Compound, Space group, Case, Theory, Result
SrZrSb2, R-3m, -, revTPSS, electronic density of states near the Fermi level (within about 0.2 eV) 0.240 states/eV per atom; Fermi velocity averaged over the Fermi surface 5.746 10⁵ m/s
W2Mo2CrN5, P3m1, "ordered, space group P3m1, 9% unlike pairs", PBEsol+DMFT, maximum dynamically screened moment of a d shell in the paramagnetic state 1.864 Bohr magnetons; largest equal-time local magnetic moment of any d shell 2.626 Bohr magnetons; quasiparticle mass renormalization 2.179